Computed values

r²SCAN on r²SCAN+rVV10 geometries predicts that a surface Zn atom (bonded to 3 O, and to O of the adsorbate; 1.4 Å below the adsorbate-free surface's top heavy atom; one of 2 alike) beside reacted acetylacetone (enol) (split into C5H7O2 (on Zn) and H (on O)) on ZnO(0001) (wurtzite, hydroxylated, 5.6 bridging OH/nm²) (adsorbate coverage of 0.92 per nm²) (remark: the slab has an unscreened polarization field; other products may be lower) has an initial-state Bader charge of Zn (no core hole) of 1.30 e, a Bader atomic charge q(Zn) in the core-hole final state, hole charge counted of 1.90 e and a range of initial-state Zn 2p3/2 core-level shifts among like atoms (max − min) of 0.19 eV.